Task: estimate the r2SCAN+rVV10 result for C4H4CuO6 (P2_12_12).
Answer: density 2.73 g/cm3

Task: estimate the r2SCAN+rVV10 result for W3Te4Se2 (P3m1).
Answer: density 9.14 g/cm3

Task: estimate the r²SCAN result for Ho5Rh3 (P6_3/mcm).
Answer: density 10.5 g/cm3

Task: estimate the r²SCAN result for SrBi2F8 (C2/m) (remark: elastically unstable).
Answer: density 6.93 g/cm3